DFT results

rev-vdW-DF2 gives dissociative splitting of Si2(ads) to 2 Si(ads) over Al-terminated Al3Ti (110) (remark: this method missed its lab check) an ETS − EIS, with the adsorbed reactant as initial state of 0.26 eV.
r²SCAN+rVV10 gives antipolar orthorhombic (Pbca) HfO2 with Zr on 25% of the cation sites, with the dopants filling adjacent cation planes in turn, normal to the polar phase's a axis (stress-free, Hf24Zr8O64 cell) a shortest pseudocubic lattice parameter of 5.001 Å, an intermediate pseudo-cubic cell parameter of 5.056 Å and a longest pseudocubic axis of 5.230 Å.
rev-vdW-DF2//r²SCAN+rVV10 gives the removal of one surface atom as Ag(g) on bare Ag(100) (1.33 nm² cell) (remark: not checked against measurements; an upper bound) a ΔE_removal at the most favorable site found, with any ligands drawn from the surface of 3.23 eV.
r²SCAN+rVV10 predicts that Si-doped, O-deficient polar orthorhombic Pca2_1 ZrO2 with Si on 6.25% of cation sites and uncompensated vacancies on 1.56% of O sites (stress-free, one quasi-random Zr30Si2O63 cell, uniform polarization reversal through the tetragonal structure) (remark: this method missed its lab check; the path passes a structure below both polar states; real films switch at far lower fields) has an intrinsic coercive field from the maximum slope of the switching path, forward of 29.5 MV/cm and a homogeneous-switching coercive field from the path's steepest slope, backward of 10.7 MV/cm.
rev-vdW-DF2 predicts that the reaction Ti(N(CH3)2)2(Cp)* → Ti(N(CH3)2)(Cp)* + N(CH3)2* on Si-terminated C54-TiSi2(111) (remark: this method puts whole depositions too far uphill) has an energy change of the surface reaction, each species adsorbed on its own of -0.63 eV.
TASK on r²SCAN+rVV10 geometries predicts that a ferroelectric Pca2_1 Hf0.5Zr0.5O2(001) film sandwiched between Al(111) electrodes under short-circuit conditions (8 cation planes thick, ordered alloy, fcc Al strained to fit the film, abrupt single-domain model, polarization counted from cubic fluorite) (remark: the same calculation in HSE06 missed its lab check; the electrode is strained by up to 6.9%) has an electron SBH at the interface on the tail side of the polarization vector of 1.75 eV, an electron Schottky barrier height with polarization pointing toward the interface of 1.83 eV, a hole barrier Φh at the interface with negative bound polarization charge of 3.57 eV and a Φp (P pointing toward the interface) of 3.49 eV.
hybrid DFT (HSE06) predicts that a Si dangling bond (three O back bonds) near the SiO2/Si(001) interface (model 3) (3.6 Å into the amorphous SiO2 from interface 2) (remark: one site in one model; this method missed its lab check) has an E(+1/0) − EV, with EV of Si of 0.08 eV.
PBE0-D3(BJ)/SMD//B3LYP-D4 predicts that the aqueous-phase process Si(OH)3(NHBH2) + H3PO4 → BH2(NH2) + Si(OH)3(OP(O)(OH)2) (undissociated molecules at 1 mol/L in pure water, no explicit solvent) (remark: checked against only a few measurements) has a reaction Gibbs energy ΔrG at 25 °C of -48.7 kJ/mol.
r²SCAN+rVV10 predicts that GaN(0001), with OH on three in four of the top Ga atoms and H2O on the rest, after replacing 8.6 OH per nm² by F (1.05 nm² cell) (remark: the polar slab has an unscreened field; the starting surface has a lower form) has a VBM of the upper half of the slab vs. vacuum of -8.27 eV and an E_LUMO − E_vac for the upper half of the slab of -4.77 eV.
LDA on r²SCAN+rVV10 geometries gives a head-to-tail 90° (101) domain wall in tetragonal PbTiO3 containing a substitutional K_Pb defect (charge -1, defect at (0, 0, 0) of the non-polar parent's cell, one defect per 89 Å² of wall) (remark: not checked against measurements; the periodic cell distorts the wall's potential step; uncorrected for its images' field, which can attract the wall) a binding energy of the defect to the domain wall, positive for attraction of 0.065 eV and an absolute energy difference between the two domains of 0.005 eV.
HSE06 on r²SCAN geometries gives a Zn atom (neighbours O at 1.98, 2.05, 2.09 and 2.33 Å; H at 1.74 Å; nearest metal In at 3.10 Å; 1.74 Å from the defect) at interstitial H (charge -1; as H on metal; nearest metals Zn at 1.7 Å, In at 2.0 Å, Zn at 2.1 Å, Ga at 2.7 Å and Ga at 3.4 Å) in amorphous InGaZnO4 cooled from the melt at 270 K/ps (remark: such values missed their lab check; a learned potential made the glass; usually not the lowest form at this charge; the sign means little, as η is near 1) a ⁶⁷Zn quadrupolar coupling constant C_Q of -20.8 MHz and an EFG tensor asymmetry of 0.93.
r²SCAN+rVV10//rev-vdW-DF2 gives the reaction CH3* → CH2* + H* on Al-terminated RuAl(100) (remark: the same calculation in rev-vdW-DF2 missed its lab check) an ETS − EIS, with the adsorbed reactant as initial state of 2.00 eV.
PBEsol ΔSCF on r²SCAN geometries gives the complex formed by an As atom occupying a Si lattice site and interstitial C (As(Si)–C(i)) in 4H-silicon carbide (4H polytype, charge -1, on the Si site with 4 C at 1.89 to 1.90 Å, atom: As with 4 C at 1.74 to 1.94 Å, part of the defect) (remark: such values missed their lab check) an As 3d BE shift referenced to the arsenic-on-silicon defect with charge +1 of -1.80 eV.
HISS + transition-state theory with r²SCAN prefactors gives V_O in amorphous In-Ga-Zn-O (In:Ga:Zn = 5:1:6 at. ratio) (162-atom sample no. 1) (remark: a learned potential made the glass; not checked against measurements; the highest saddle's energy is only estimated) a lg(D / cm² s⁻¹) at 100 °C for q = +2 of -18.9, a lg(D / cm² s⁻¹) at 200 °C for q = +2 of -15.1, a lg(D / cm² s⁻¹) at 300 °C for q = +2 of -12.7 and a lg(D / cm² s⁻¹) at 400 °C for q = +2 of -10.9.
hybrid DFT (HSE06) gives a Ge vacancy (V(Ge)) in alpha-quartz germanium dioxide [P3_121] (charge -3, spin 1/2, about C1 symmetry, nucleus: Ge with 4 O at 1.73 to 1.77 Å, 1.77 Å from the atom with the most spin) (remark: this charge is never the stable one; the isotropic part lacks core polarization) a ⁷³Ge principal hyperfine coupling constant of smallest magnitude of 26.3 MHz, a ⁷³Ge hyperfine principal value A2 (ordered by magnitude) of 27.2 MHz and a ⁷³Ge A-tensor eigenvalue of largest magnitude of 28.3 MHz.
PBEsol (partly with r²SCAN force constants) + T-matrix and Boltzmann transport predicts that an O interstitial (O(i)) in AlSb (aluminum antimonide) (charge -2, no free-carrier scattering, 1e20 defects/cm³) (remark: the same calculation in r2SCAN missed its lab check on dopants that give free carriers; the defect's scattering is probably a little low) has a phonon thermal conductivity kph at 300 K for a Casimir length of 20 nm of 2.97 W/m-K, a phonon thermal conductivity kph at 300 K for a Casimir length of 100 nm of 5.20 W/m-K and a phonon thermal conductivity kph at 300 K for a Casimir length of 1000 nm of 9.48 W/m-K.
r²SCAN+rVV10 predicts that the reaction Al* + 3 F* + 2 PMe3(g) → Al vacancy + AlF3(PMe3)2(g) at a top Al atom (originally bonded to 2 O and 2 F) on a-Al2O3 with an areal fluorine density of 7.2×10¹⁴ cm⁻² (1.11 nm² cell) (remark: not checked against measurements; one patch of a glass that a learned potential made; the surface is metastable, as it has a lower form) has an overall reaction energy, normalised to the number of atoms removed of 0.99 eV.
hybrid DFT (HSE06) predicts that strontium- and silicon-codoped wurtzite AlN, with 8.33% and 8.33% of cation sites occupied, respectively (stress-free, one quasi-random Al40Sr4Si4N48 cell) (remark: the same calculation in r2SCAN+rVV10 missed its lab check) has an ε∞ perpendicular to c of 4.34 and an extraordinary component of the high-frequency dielectric tensor, E ∥ c of 4.49.
PBE0-D3(BJ)//ωB97X-D3(BJ) predicts that gaseous Ni(CO)2(N2) (name: dicarbonyl(dinitrogen)nickel) (remark: not checked against measurements; the double hybrid and the other functionals disagree) has a VIE of 8.05 eV, an adiabatic ionisation potential (AIP) of 7.55 eV, an electron affinity (vertical) of 0.76 eV, an AEA of 0.96 eV and an anion VDE of 1.02 eV.
DD-RSH-CAM predicts that a Cd atom occupying a Si lattice site (Cd(Si)) in alpha-silicon nitride [P31c] (on the 6c site with 4 N neighbours at a mean 1.73 Å) has an emission FWHM at 300 K for electron capture in charge state -1 of 0.70 eV.
rev-vdW-DF2 predicts that CF4 on a distorted clean cubic TaN(100) surface (coverage 0.65 per nm², reacted: split into CF2 (on Ta) and 2 × F (on Ta), 2 C-F bonds opened) (remark: the same calculation in r2SCAN+rVV10 missed its lab check; the thin slab distorts; the surface is metastable, as it has a lower form; other products may be lower) has a reactive adsorption energy relative to the gas-phase molecule (negative = exothermic) of -4.13 eV.
DFT (r2SCAN) predicts that a Si vacancy (V(Si)) in tetragonal Mo5Si3 (pentamolybdenum trisilicide) [I4/mcm] (remark: not checked against measurements; a lower path may exist) has an activation volume of migration in the basal plane of 11.5 Å^3, an in-plane attempt frequency ν* (Vineyard), basal plane of 20 THz and a magnitude of the imaginary frequency at the saddle point for basal-plane migration of 6.5 THz.
RPBE//r²SCAN+rVV10 predicts that the reaction CHO2* → H* + CO2 at a full inhibitor layer of HCOOH (bound by HCOOH → CHO2* + ½ H2; 6.7 per nm²) on bare Cu(111) (1.48 nm² cell) (remark: r2SCAN+rVV10 missed its lab check on layers' densities and losses; a higher saddle may lie on the way; other bonds change too) has an activation energy barrier of 0.66 eV.
ωB97M-V/SMD//B3LYP-D4 gives the Ge(OH)2F-OSiH3 + H3O⁺ acid hydrolysis reaction (aqueous, Ge-O cleavage, SiGe oxide cluster model) (3 further explicit waters, etchant at 1 mol/L, associative path) (remark: this method missed its lab check; probably too high, as the hydronium must stay beside the bond) a G(reactant complex) − G(separated reactants) at 25 °C of 32.2 kJ/mol, a G(TS1) − G(separated reactants) for Ge–O formation at 25 °C of 45.2 kJ/mol, a Gibbs free energy of the first intermediate (adduct) relative to the separated reactants at 25 °C of 31.9 kJ/mol, a TS2 free energy vs. free reactants (2 H transfers, 25 °C) of 50.2 kJ/mol, a ΔG of the second intermediate vs. separated reactants (adduct, 25 °C) of 46.3 kJ/mol and a TS3 free energy vs. free reactants (Ge-O bond rupture, 25 °C) of 52.5 kJ/mol.